{"compound": "tin rhenium sulfide (SnReS₄)", "space_group": "P6̄m2", "system": "I_S center (next to 3 Re), substituted fraction x = 1/16", "method": "DFT-PBE", "remark": "doubtful: it includes the strain energy of another functional's geometry", "substitution energy [eV]": 1.36}
{"compound": "magnesium zinc oxide (MgZn₃O₄)", "space_group": "P3m1", "system": "Cu_Mg center, substituted fraction x = 1/4", "method": "DFT (r2SCAN)", "substitution energy [eV]": 5.10}
{"compound": "Ge2As2Te5", "space_group": "P-3m1", "system": "B substituting for Ge, 1 in 8", "method": "rev-vdW-DF2", "remark": "doubtful", "substitution energy [eV]": 2.39}
{"compound": "cubic perovskite KZnF₃", "space_group": "Pm3̄m", "system": "Cu_Zn center, substituted fraction x = 1/8", "method": "MACE-MPA-0 (machine-learned potential)", "substitution energy [eV]": 2.48}
{"compound": "magnesium gallium aluminum oxide (MgGaAlO₄)", "space_group": "Imma", "system": "Cu_Mg center, substituted fraction x = 1/4", "method": "DFT-PBEsol", "substitution energy [eV]": 5.19}
{"compound": "hafnium zirconium titanium nitride (HfZr₂TiN₄)", "space_group": "P2/m", "system": "Pb_Zr center (site 2 of 2), substituted fraction x = 1/8", "method": "DFT (r2SCAN)", "substitution energy [eV]": 7.56}
{"compound": "MgCd2Zn3O6", "space_group": "P3m1", "system": "B substituting for Zn (site 2 of 3), 1 in 9", "method": "MACE-MPA-0 (machine-learned potential)", "substitution energy [eV]": -0.80}
{"compound": "intermetallic AgIn₃", "space_group": "P6₃/mmc", "system": "Mn_Ag center, substituted fraction x = 1/6", "method": "DFT-PBEsol", "substitution energy [eV]": 1.21}